Compound	System	Method	Remark	Bader charge of the reacting O atom at the transition state [e]	Bader charge of the reacting Mo atom at the transition state [e]	Bader charge of the reacting C atom at the transition state [e]
a-SiO2 slab with 4.1 surface OH per nm²	reaction Mo(CO)6 → Mo(CO)5* + CO at a full inhibitor layer of butyl(dimethylamino)dimethylsilane (bound by SiMe2(nBu)(NMe2) + H* → SiC6H15* + C2H7N; 2.1 per nm²), less one molecule per cell,, 1.45 nm² periodic slab model	r2SCAN+rVV10	one patch of a glass that a learned potential made; the slab has a lower form	-1.45	1.44	1.13